At the BEEF-vdW on rescaled rev-vdW-DF2 geometries level, Nb occupying a single Si vacancy 3.5 Å below the δ-Ni2Si(100) surface with Ni termination (lattice constants ordered b < a < c) (remark: the same calculation in rev-vdW-DF2 missed its lab check on pure metals; the clean slab may be magnetic; metastable, as a structure with a displaced host atom lies lower) shows a Nb_Si defect formation energy with chemical potentials from solid Nb and solid Si of 1.85 eV.